DFT results

Task: estimate the HSE result for a film, in (110) orientation, of Mg$_{2}$Si (about 11 Å thick).
Answer: electron affinity 3.52 eV

Q: What does DFT-LDA give for the (10-10) 4H-SiC surface (5.3 Å film, hydrogen-capped)?
A: The electron affinity is 1.88 eV.

Task: estimate the GGA-PBEsol result for the (11-20) SnCdP$_{2}$ surface (P3m1) (4.2 Å film).
Answer: electron affinity 4.04 eV
Experiment gives SnCdP2 (chalcopyrite, I-42d) an electron affinity of 4.41 eV.

Q: What does HSE06@PBE give for the (110) CaHF surface (F-43m) (7.7 Å film)?
A: The electron affinity is 0.79 eV.

Q: What does AM05 give for the (001) rock-salt CaS surface (Fm-3m) (8.5 Å film) (remark: doubtful)?
A: The electron affinity is 2.73 eV.

Task: estimate the GGA-PBEsol result for the (100) polar orthorhombic HfO$_{2}$ surface (Pca2$_{1}$) (10.4 Å film).
Answer: electron affinity 3.01 eV
As measured, HfO2 (phase not stated) has an electron affinity of 2.7 eV.

Q: What does DFT-LDA give for the (11-20) Al$_{2}$InP$_{3}$ surface (P3m1) (4.0 Å film)?
A: The electron affinity is 3.96 eV.

Task: estimate the r2SCAN+D3(BJ) result for the (0001) β-Si$_{3}$N$_{4}$ surface (5.8 Å film).
Answer: electron affinity 3.57 eV
Experiment gives Si3N4 (amorphous) an electron affinity of 2.1 eV.

Task: estimate the DFT-LDA result for a film, in (001) orientation, of ZrHfO$_{4}$ (about 8 Å thick ({101} on the underlying tetragonal axes), with Se for the outermost O).
Answer: electron affinity 5.20 eV

Q: What does PW91 give for the (010) surface of Ta2O5 (Pmmn) (6.6 Å film)?
A: The electron affinity is 3.62 eV.
As measured, Ta2O5 (phase not stated) has an electron affinity of 3.3 eV.

Q: What does GGA-PBEsol give for the (010) GaAl$_{2}$Li$_{3}$O$_{6}$ surface (C2/m) (4.3 Å film)?
A: The electron affinity is 3.03 eV.

Q: What does GGA-PBE give for a two-dimensional (2D) nanosheet of InBiSe$_{3}$ (under -0.8% of biaxial strain in its plane) (remark: doubtful)?
A: The electron affinity is 4.96 eV.

Task: estimate the r²SCAN result for a neutral Te vacancy (site 2 of 3) in a sheet of Sb4S3Te3 (20-atom cell) (remark: doubtful).
Answer: electron affinity 4.43 eV

Q: What does GGA-PBE give for a (001) film of LiI (about 15 Å thick)?
A: The electron affinity is 1.65 eV.

Task: estimate the r²SCAN result for the (11-20) surface of SrCd2Sb2 (P-3m1) (4.7 Å film).
Answer: electron affinity 3.05 eV

Task: estimate the AM05 result for the (100) Ga$_{3}$AsSb$_{2}$ surface (I-4m2) (8.4 Å film).
Answer: electron affinity 3.82 eV

Q: What does r²SCAN give for the (100) rutile TiO$_{2}$ surface (4.6 Å film)?
A: The electron affinity is 4.69 eV.
Experimentally, TiO2 (rutile, P42/mnm) has an electron affinity of 3.9 eV (approximate).

Task: estimate the r²SCAN result for the (11-20) BiAgBa surface (P6$_{3}$/mmc) (4.9 Å film).
Answer: electron affinity 2.73 eV

Task: estimate the BLYP result for the (11-20) CdLi$_{4}$P$_{2}$ surface (R-3m) (8.7 Å film).
Answer: electron affinity 2.54 eV

Task: estimate the PBE0 result for the (010) TiGeO$_{4}$ surface (Cmmm) (16.1 Å film).
Answer: electron affinity 5.80 eV

Q: What does GGA-PBE give for the (010) surface of Al6P4SbAs (Cm) (17.9 Å film)?
A: The electron affinity is 4.38 eV.

Task: estimate the HSE06@PBE result for the (311) cubic SrF$_{2}$ surface (Fm-3m) (5.3 Å film).
Answer: electron affinity 1.20 eV

Task: estimate the HSE06@PBE result for the (11-20) surface of GaBP2 (P3m1) (8.8 Å film).
Answer: electron affinity 4.00 eV

Q: What does r2SCAN+D3(BJ) give for the (100) TiZrSr$_{2}$O$_{6}$ surface (I4/m) (8.4 Å film)?
A: The electron affinity is 2.91 eV.

Q: What does DFT-LDA give for the (010) GaIn$_{2}$AsP$_{2}$ surface (Cc) (18.5 Å film)?
A: The electron affinity is 4.50 eV.

Q: What does HSE06@PBE give for the (001) γ-TeO$_{2}$ surface (13.2 Å film)?
A: The electron affinity is 3.60 eV.

Task: estimate the GGA-PBEsol result for a (0001) film of Al2O3 (about 9 Å thick, with Ga for the outermost Al).
Answer: electron affinity 2.46 eV

Q: What does HSE06@PBE give for the (11-20) ZnHgMgTe$_{3}$ surface (P3m1) (6.7 Å film)?
A: The electron affinity is 3.44 eV.

Q: What does r2SCAN+rVV10 give for a two-dimensional (2D) nanosheet of SnGeS$_{2}$ (Pmc2$_{1}$) (4 layers) (remark: doubtful)?
A: The electron affinity is 4.71 eV.

Q: What does PBE+D3(BJ) give for a sheet of W2S3Te (Pmn21) (2 layers) (remark: doubtful)?
A: The electron affinity is 3.25 eV.

Task: estimate the r²SCAN result for the (11-20) surface of Mg3STe2 (P3m1) (10.9 Å film).
Answer: electron affinity 3.12 eV

Task: estimate the GGA-PBE result for the (11-20) surface of ScCdInO4 (R3m) (6.8 Å film).
Answer: electron affinity 3.61 eV